First-principles data

The B-O interstitial pair in copper [Fm-3m] (supercell: 108 sites, separation: 1.35 Å, shared host neighbors: 3, Cu neighbors: 6 for B, 4 for O) was studied in DFT-r2SCAN (remark: not checked against measurements; the lone B has another site of nearly the same energy), where its binding energy (positive if they attract) equals 0.213 eV.